According to PBEsol, Ag substituting for Al at the (112)[1-10] symmetric tilt grain boundary in θ-CuAl2 (one solute atom per 0.83 nm²) (remark: not checked against measurements) has a segregation energy from a substitutional site in bulk CuAl2 (negative if bound) (most stable site) of -0.56 eV. At the DD-r2SCAN level, a carbon–magnesium defect pair (Cᵢ–Mg_Si) in 4H-SiC (most stable geometry for each charge state) (remark: not checked against measurements) shows a transition level above valence band (0/-1) of 1.95 eV, a pressure coefficient of the transition level's height above the valence band (0/-1) of 3 meV/GPa and a pressure coefficient of the transition level's depth below the conduction band (0/-1) of 0 meV/GPa. According to PBEsol, polar orthorhombic (space group No. 29) HfO₂ with Ca on 3.12% of cation sites, compensating V_O on 1.56% and uncompensated V_O on 1.56% of O sites (zero stress, single Hf₃₁CaO₆₂ SQS, single domain, axis 1 ∥ long axis, axis 3 ∥ P (fluorite reference)) (remark: not checked against measurements) has an elastic constant C44 of 85 GPa, an elastic constant C55 of 83 GPa and an elastic constant C66 of 118 GPa. At the r2SCAN+rVV10 level, SiMe3(NMe2) adsorbed on β-Si3N4(0001) with 6.0 Si-H and 6.0 NH per nm² (adsorbed as the whole molecule, 0.67 per square nanometre) (remark: not checked against measurements) shows an adsorption energy (negative if bound) of -0.57 eV. According to r2SCAN + SOC, LiRh₃ (Imm2, #44) (remark: not checked against measurements) has a Fermi surface area summed over both spins of 46.1 Å⁻², a mean Fermi velocity of 5.71 ×10⁵ m/s and a density of states at the Fermi level of 0.800 states/(eV atom). At the r²SCAN level, interstitial H near the interface of GeO2 on Ge(001) (0.3 Å into the amorphous GeO2 from interface 2, bonded to 1 O at charge +1, bonded to 1 O at charge -1) (remark: one site in one model; one charge is only metastable; the H stays a proton, with its electrons on the stack's own atoms; the same calculation in HSE06 missed its lab check) shows a transition level above valence band of Ge (+1/0) of 0.61 eV. At the HSE06 level, the aluminum interstitial (Alᵢ) in MgO (Fm3̄m, #225) (net charge +1 e) shows a distance from Al to O (the 3 nearest O) of 1.79 Å, a stretching force constant between Al and O (the 3 nearest O) of 13.0 eV/Å², a distance from Al to Mg (the nearest Mg) of 2.21 Å and a stretching force constant between Al and Mg (the nearest Mg) of 16.1 eV/Å². At the rev-vdW-DF2 level, atomic F on F-precovered Ru(0001) (11.8 F/nm²) (1.02 nm² surface supercell) shows a shortest bond from adsorbate F to surface Ru of 2.12 Å. According to r2SCAN+rVV10, the band of the bend of OH bonded to Si (mixed with the rock of CH3 bonded to Si; 2 modes per cell) at the reacting site before the step O-H* + HfCl4 → O-HfCl3* + HCl on α-cristobalite SiO₂(101) with 2.4 trimethylsilyl-capped oxygen atoms and 2.4 OH groups per nm² (1.6 nm² supercell) (remark: not checked against measurements; one of several forms of this termination) has an infrared intensity (per cell, field normal to the surface) of 210 km/mol. According to transition-state theory on HSE06-D3(BJ)//r2SCAN+rVV10, the reaction O-H* + O-Y(C5H5)2* → (O)2Y(C5H5)* + CpH (later ligand exchange; following O-H* + YCp3 → O-Y(C5H5)2* + CpH; the grafted Y is bonded to one O and one OH of the surface) on OH-covered bixbyite Y₂O₃(111), bridging OH site density 3.1 per nm² (surface cell area 1.94 nm²) (remark: r2SCAN+rVV10 missed its lab check on barriers) has a log10 of the rate constant of crossing the barrier in s⁻¹ (100 °C) of -11.9, a log10 of the rate constant of crossing the barrier in s⁻¹ (200 °C) of -6.7, a log10 of the rate constant of crossing the barrier in s⁻¹ (300 °C) of -3.3 and a log10 of the rate constant of crossing the barrier in s⁻¹ (400 °C) of -0.9. At the HSE06 on r2SCAN geometries level, the 48 In atoms in amorphous In-Zn mixed oxide with a molar In-to-Zn ratio of 2:1 (no defects, quench #4) (remark: such values missed their lab check, which had only other elements; a learned potential made the glass) shows a mean size of the quadrupole coupling C_Q of ¹¹⁵In (over all) of 213 MHz, a mean size of the quadrupole coupling C_Q of ¹¹⁵In (over the 25 bonded to 5 O) of 236 MHz and a mean size of the quadrupole coupling C_Q of ¹¹⁵In (over the 20 bonded to 6 O) of 184 MHz. According to r²SCAN, vacancy-assisted sodium migration in OsAl (Pm3̄m, #221) (Os-site substitutional–vacancy pair, vacancy also on the Os site) has a Bader charge of Na (in the lowest state) of 0.72 e, a magnetic moment of Na (in the lowest state) of 0 μB, a relaxation volume (in the lowest state) of 6.0 Å³, a shortest Na-Al distance (in the lowest state) of 2.71 Å and a shortest Na-Os distance (in the lowest state) of 2.98 Å.